| Compound | Symmetry | Case | Theory | Remark | Result | lab value |
|---|---|---|---|---|---|---|
| amorphous InGaZnO4 of low density (4.75 g/cm³) | - | O atom (bonded to 2 In, 1 Ga and 1 Zn; to 1 In, 1 Ga and 1 Zn without the defect; 3.41 Å from the defect) at interstitial H (charge +1; as a hydroxyl; nearest metals Zn at 2.6 Å, In at 2.6 Å, In at 2.7 Å, Ga at 3.3 Å and Ga at 3.6 Å) | r2SCAN | not checked against measurements; a learned potential made the glass; includes a lasting rearrangement of the glass; without the cell's charged background, about 0.2 eV higher per unit of positive charge; with the core hole its sign may differ | initial-state chemical shift of the O 1s binding energy from its mean in the defect-free film 0.19 eV; initial-state ΔBE(O 1s) vs. the same atom without the defect 0.50 eV | - |
| δ′-NbN | P6_3/mmc | - | RPBE//rev-vdW-DF2 | not checked against measurements | heat of formation -0.93 eV per atom | NbN (phase not stated): formation enthalpy -59 kcal/mol (298 K) |
| gas-phase dissociative ionization e⁻ + AlMe2(OPh) → AlMe(OPh) + CH3⁺ + 2 e⁻ | - | - | B2GP-PLYP-D3(BJ)//ωB97X-D3(BJ) | not checked against measurements | Eth (thermochemical, 0 K) 13.25 eV | - |
| β-Si3N4 | P63/m | interstitial Pt, net spin 1 μB at charge -1 and 0 μB at charge -2 | DD-r2SCAN + one-dimensional multiphonon theory with HSE06 coupling | one charge is never the lowest (negative U); such values missed their lab check badly, and real capture can be far faster | direct multiphonon electron capture cross-section at 300 K, charge state -1 7.8e-22 cm² | - |